| Compound | Space group | Case | Theory | Strain energy E_s [meV per atom] | Axial stress under uniaxial loading (tensile positive) [GPa] |
|---|---|---|---|---|---|
| trigonal ScCuTe₂ | P3m1 | uniaxially strained by +2% along [112̄0], zero transverse strain | PET-OMat-S+D3(BJ) (machine-learned potential) | 2.952 | 1.861 |